Calculated properties

HSE06 on r²SCAN geometries predicts that an O atom (bonded to 2 In and 1 Ga; 3.41 Å from the defect) at an O vacancy holding one H (charge -1; as H on metal; the missing O was bonded to 1 In, 1 Ga and 1 Zn; nearest metals Ga at 1.4 Å, In at 1.7 Å, Zn at 2.2 Å, Zn at 3.3 Å and In at 3.5 Å) in am-InGaZnO₄ (remark: such values missed their lab check; a learned potential made the glass; metals trap two of the electrons, and in HSE06 such forms are almost never as stable as charge +1) has a ¹⁷O NMR quadrupolar coupling parameter C_Q of 4.06 MHz.